Calculated properties

## reaction HBr + Cd(OH)(TeH)(H2O)2 → CdBr(OH)(H2O)2 + TeH2 in aqueous solution, undissociated solutes at 1 mol L⁻¹ in pure water, no explicit solvent molecules
PBE0-D3(BJ)/SMD//B3LYP-D4 results
remark: checked against only a few measurements
change in Gibbs energy on reaction at 25 °C: -28.5 kJ mol⁻¹

## CHCNH on the mixed cobalt/silicon-terminated CoSi2 (110) surface
RPBE//rev-vdW-DF2 results
remark: the same calculation in rev-vdW-DF2 missed its lab check
formation energy w.r.t. CH4(g) + NH3(g) + H2(g): 3.79 eV

## isolated Ag adatom on Ta(100)
r²SCAN+rVV10 results
remark: this method missed its lab check on barriers
activation energy for adatom hopping along the easiest direction: 0.534 eV

## single-layer MoS2 loaded with 2.9 nm⁻² of added F, recoil ejection of MoF3S from the surface, COM kick to MoF3S along the outward normal, 1 Mo-S bond to slab, group's Mo at depth 1.57 Å from topmost atom, A_cell = 1.40 nm², T = 0 K
RPBE on r²SCAN geometries results
remark: not checked against measurements
unrelaxed removal energy of neutral MoF3S (all atoms fixed): 1.44 eV

## amorphous Ga-Zn oxide (Ga:Zn = 5:1), O atom (bonded to 2 Ga and 1 Zn at 1.84 to 2.08 Å), defect-free, quenched sample 5
LAK on r²SCAN geometries results
remark: such values missed their lab check; a learned potential made the glass
¹⁷O quadrupole coupling C_Q (eQV_zz/h): 5.21 MHz

## bare GaAs(110), surface Ga atom (bonded to 3 As, and to N of the adsorbate; 0.2 Å below the adsorbate-free surface's top heavy atom) beside intact adsorbed Ta(NMe2)5, coverage 0.74 per nm²
r²SCAN ΔSCF on r²SCAN+rVV10 geometries results
remark: its lab check passed, but had no case like this
binding energy offset of the gallium 2p3/2 photoemission peak from the substrate's own peak: -0.17 eV
Ga 2p3/2 initial-state shift vs. the substrate line: -0.45 eV
ΔBE_final(Ga 2p3/2) vs. substrate peak: 0.28 eV

## Ge vacancy near the relaxed Si0.25Ge0.75(001)/SiO2 interface, 9.0 Å into Si0.25Ge0.75 from interface 2, 3 Ge/1 Si-bonded site, EF at VBM(Si0.25Ge0.75), Ge reservoir
HSE results
remark: one site in one model; not converged with the cell's size; not checked against measurements
E^f (q = +1): 3.75 eV
E^f (q = -2): 4.11 eV
E^f (q = -3): 4.98 eV

## Br adsorbed on clean Si(111)-2×2 (adatom and rest-atom structure), 11.7 atoms/nm², reaction Br(g) → Br(surface), simulation cell with a 1.53 nm² cross-section parallel to the surface
rev-vdW-DF2//r²SCAN+rVV10 results
remark: r2SCAN+rVV10 missed its lab check on metals; a rebuilt layer, which a real surface needn't reach; this coverage is unstable against its neighbours, or a lower structure was missed
ΔEr averaged over coverage from 0 to this value: -2.88 eV

## the reaction Si3H8* → SiH3SiH2SiH2* + H* on Si/Ti-terminated Ti5Si3(0001)
rev-vdW-DF2 results
remark: not checked against measurements; the program warned about an electronic state; an adsorbate has partly split
reaction energy E_rxn, non-interacting separate adsorbates: -1.97 eV

## substitutional Ir atom in the top layer of Ru(10-10)
RPBE on rescaled rev-vdW-DF2 geometries results
remark: the same calculation in rev-vdW-DF2 missed its lab check on pure metals
formation energy of substitutional Ir on the Ru site (referenced to the elemental solids): -0.36 eV
segregation energy relative to the equivalent site 4.6 Å below the surface (negative if this site is favored): -0.12 eV

## the product complex of the gas-phase silylation NbBr5 + Si2Cl6 → Nb(SiCl3)Br4 + SiBrCl3, singlet
ωB97M-V//ωB97X-D3(BJ) results
remark: not checked against measurements
enthalpy relative to the separated reactants at 298 K: -22.7 kJ mol⁻¹

## OH/NH-terminated β-Si3N4(0001) with 6.0 OH nm⁻² and 6.0 NH nm⁻², F atom (bonded to B; accepting an H bond from N; one of 2 alike) of intact adsorbed BF3, θ = 0.67 nm⁻²
r²SCAN+rVV10 results
remark: the surface is metastable, as it has a lower form; a bond of the surface opens
F–B bond length: 1.43 Å
r(H···A) as hydrogen-bond acceptor from N–H: 2.10 Å
z coordinate relative to the highest non-hydrogen atom of the slab without adsorbate: 0.6 Å